DFT results

Crystal & Space group & System & Theory & Remark & Result \\
\hline
Re$_{2}$FePd & P-6m2, #187 & - & r2SCAN meta-GGA & - & net moment 0.0 μB/atom \\
Al$_{2}$O$_{3}$ (alumina) & C2/m, #12 & - & r2SCAN meta-GGA & - & net moment 0.0 μB/atom \\
(0001)-oriented 1T-titanium diselenide surface & - & - & r2SCAN+D4 & - & surface energy 0.1 J/m2 \\
Rb10MoAs14O2S2I2 & P1 & - & r2SCAN meta-GGA & - & bulk modulus 10 GPa \\
MnGaSi & I4/mmm, #139 & - & r2SCAN meta-GGA & - & net moment 0.8 μB/atom \\
Al$_{2}$ZrS$_{5}$ & C2/m, #12 & - & r2SCAN+rVV10 & - & volume 20 Å³/atom \\
RbFeO2 & P6322 & - & r2SCAN+U & - & net moment 0.0 μB/atom \\
Co$_{3}$Tl$_{4}$In$_{3}$ & Im-3m, #229 & - & r2SCAN meta-GGA & - & volume 21 Å³/atom \\
BiFe$_{2}$CrO$_{6}$ & R3, #146 & - & r2SCAN+U & - & volume 11 Å³/atom \\
Ga$_{2}$ZrO$_{5}$ & P2$_{1}$/c, #14 & - & r2SCAN meta-GGA & - & energy of formation -2.7 eV/atom \\
Fr2PtSb2 & Cmcm & (010) surface & r2SCAN meta-GGA & - & surface energy 0.1 J/m2 \\
VSe2 & Pa-3 & - & r2SCAN+D4 & - & volume 20 Å³/atom \\
Ta6GeBi & I4/mmm & - & r2SCAN meta-GGA & - & volume 20 Å³/atom \\
Fe$_{12}$BP$_{5}$ & P-62m, #189 & - & r2SCAN meta-GGA & - & volume 11 Å³/atom \\
CaLaFe$_{3}$O$_{7}$ & P2$_{1}$, #4 & - & r2SCAN meta-GGA & - & largest atomic moment 3.54 μB; magnetisation 0.00 T; lead of parallel spins over the best other order -238.5 meV per magnetic atom \\
Cu$_{2}$Mo$_{3}$TeS$_{4}$ & P6/mmm, #191 & - & r2SCAN meta-GGA & the magnetic order is undecided & largest atomic moment 1.44 μB; magnetisation 0.07 T; size of the spin polarisation at Fermi level 16 %; lead of parallel spins over the best other order -37.5 meV per magnetic atom \\